{"compound": "PtAu", "space_group": "P4/mmm", "system": "biaxial ε∥ = -0.5%, (110) plane", "method": "GGA-PBEsol", "lowest optical phonon frequency at Γ (imaginary shown as negative) [cm⁻¹]": 105.7}
{"compound": "ordered W0.75Mo0.25O3", "space_group": "Pmm2", "method": "GGA-PBEsol", "lowest optical phonon frequency at Γ (imaginary shown as negative) [cm⁻¹]": -215.3}
{"compound": "Co3SeSn2S", "space_group": "R3m", "method": "SevenNet-l3i5 (machine-learned potential)", "lowest optical phonon frequency at Γ (imaginary shown as negative) [cm⁻¹]": 65.03}
{"compound": "hexagonal HfB2", "system": "uniaxial strain ε = -1.6% along [0001]", "method": "GGA-PBEsol", "lowest optical phonon frequency at Γ (imaginary shown as negative) [cm⁻¹]": 463.4}
{"compound": "Ga4PAsSb2", "space_group": "I-4", "system": "in the unit cell of In4PAsSb2", "method": "DFT-LDA", "lowest optical phonon frequency at Γ (imaginary shown as negative) [cm⁻¹]": 73.38}
{"compound": "InScAlN3", "space_group": "P21", "method": "GGA-PBEsol", "lowest optical phonon frequency at Γ (imaginary shown as negative) [cm⁻¹]": 122.2}
{"compound": "In5ScN6", "space_group": "Cm", "method": "GFN1-xTB (tight binding)", "lowest optical phonon frequency at Γ (imaginary shown as negative) [cm⁻¹]": 60.05}
{"compound": "MgCu3O4", "space_group": "Amm2", "method": "PET-OMat-S (machine-learned potential)", "lowest optical phonon frequency at Γ (imaginary shown as negative) [cm⁻¹]": 42.42}
{"compound": "NbCo2Al", "space_group": "P4/mmm", "method": "GGA-PBE", "lowest optical phonon frequency at Γ (imaginary shown as negative) [cm⁻¹]": 161.1}
{"compound": "GaSc6AlN8", "space_group": "Pmm2", "method": "MACE-MPA-0 (machine-learned potential)", "lowest optical phonon frequency at Γ (imaginary shown as negative) [cm⁻¹]": -88.18}
{"compound": "Ge7C", "space_group": "P3m1", "method": "PET-MAD-S 1.6 (machine-learned potential)", "lowest optical phonon frequency at Γ (imaginary shown as negative) [cm⁻¹]": 33.72}
{"compound": "HfZr", "space_group": "P-6m2", "system": "at 1.5 GPa", "method": "GGA-PBE", "lowest optical phonon frequency at Γ (imaginary shown as negative) [cm⁻¹]": 84.12}
{"compound": "NaCl-type NdS", "system": "uniaxial strain ε = +2.4% along [001]", "method": "GGA-PBE", "lowest optical phonon frequency at Γ (imaginary shown as negative) [cm⁻¹]": 211.2}
{"compound": "ordered In0.5Ga0.5Se", "space_group": "R3m", "method": "DFT-LDA", "lowest optical phonon frequency at Γ (imaginary shown as negative) [cm⁻¹]": 47.30}
{"compound": "Zr3NbMo2N6", "space_group": "Cm", "method": "PET-MAD-S 1.6 (machine-learned potential)", "lowest optical phonon frequency at Γ (imaginary shown as negative) [cm⁻¹]": 125.3}
{"compound": "MoSSe", "space_group": "P-6m2", "system": "+1.5% equibiaxial strain in (0001), other strain components zero", "method": "PBE+D3(BJ)", "lowest optical phonon frequency at Γ (imaginary shown as negative) [cm⁻¹]": 31.61}
{"compound": "MoRu", "space_group": "P4/mmm", "method": "r²SCAN", "lowest optical phonon frequency at Γ (imaginary shown as negative) [cm⁻¹]": 156.7}
{"compound": "NaCl-type LaAs", "system": "uniaxial strain ε = +1.5% along [110]", "method": "GGA-PBEsol", "lowest optical phonon frequency at Γ (imaginary shown as negative) [cm⁻¹]": 122.2}
{"compound": "RbCl", "space_group": "Pm-3m", "system": "+3.6% uniaxial deformation along [110], cell otherwise fixed", "method": "GGA-PBEsol", "lowest optical phonon frequency at Γ (imaginary shown as negative) [cm⁻¹]": 77.19, "average ε∞": 2.700, "experimental value": "unstrained RbCl (Fm-3m): electronic permittivity = 2.18 (square of refractive index)"}
{"compound": "MgPb3", "space_group": "Pm-3m", "system": "on the lattice of MgIn3", "method": "MACE-MPA-0 (machine-learned potential)", "lowest optical phonon frequency at Γ (imaginary shown as negative) [cm⁻¹]": 56.78}
{"compound": "Ge5Si9", "space_group": "R3m", "method": "PET-MAD-S 1.6 (machine-learned potential)", "lowest optical phonon frequency at Γ (imaginary shown as negative) [cm⁻¹]": 45.40}
{"compound": "HfCo2NiSi4", "space_group": "Pm", "method": "SevenNet-0 (machine-learned potential)", "lowest optical phonon frequency at Γ (imaginary shown as negative) [cm⁻¹]": 85.48}
{"compound": "ReO3-type MoO3", "space_group": "Pm-3m", "system": "in the unit cell of ReO3", "method": "PET-OMAD-S (machine-learned potential)", "lowest optical phonon frequency at Γ (imaginary shown as negative) [cm⁻¹]": -242.5}
{"compound": "ordered In0.4Ga0.6N", "space_group": "R3m", "method": "MACE-MPA-0 (machine-learned potential)", "lowest optical phonon frequency at Γ (imaginary shown as negative) [cm⁻¹]": 56.51}
{"compound": "cubic PbTiO3", "system": "starting symmetry: Pmmm", "method": "GGA-PBE", "lowest optical phonon frequency at Γ (imaginary shown as negative) [cm⁻¹]": -181.3, "average ε∞": 8.534, "experimental value": "PbTiO3 (P4mm): electronic permittivity = 6.25"}
{"compound": "rutile (TiO2)", "method": "GGA-PBEsol", "remark": "doubtful", "lowest optical phonon frequency at Γ (imaginary shown as negative) [cm⁻¹]": 83.69}
{"compound": "Li3SrScTe4", "space_group": "P-43m", "method": "SevenNet-0+D3(BJ) (machine-learned potential)", "lowest optical phonon frequency at Γ (imaginary shown as negative) [cm⁻¹]": 33.45}
{"compound": "wurtzite InBi", "system": "in the unit cell of InSb", "method": "PET-OMat-S (machine-learned potential)", "lowest optical phonon frequency at Γ (imaginary shown as negative) [cm⁻¹]": 14.44}
{"compound": "Zn5C2Te", "space_group": "P-62m", "system": "-3% equibiaxial strain in (0001), other strain components zero", "method": "MACE-MPA-0+D3(BJ) (machine-learned potential)", "lowest optical phonon frequency at Γ (imaginary shown as negative) [cm⁻¹]": 40.41}
{"compound": "BaZr3O6", "space_group": "P4/mmm", "method": "MACE-MPA-0 (machine-learned potential)", "lowest optical phonon frequency at Γ (imaginary shown as negative) [cm⁻¹]": -205.3}
{"compound": "BaNbIr6Si4", "space_group": "P6/mmm", "method": "MACE-MPA-0 (machine-learned potential)", "lowest optical phonon frequency at Γ (imaginary shown as negative) [cm⁻¹]": -97.69}
{"compound": "LiCuSi2", "space_group": "Cmcm", "method": "MACE-MPA-0 (machine-learned potential)", "lowest optical phonon frequency at Γ (imaginary shown as negative) [cm⁻¹]": 79.99}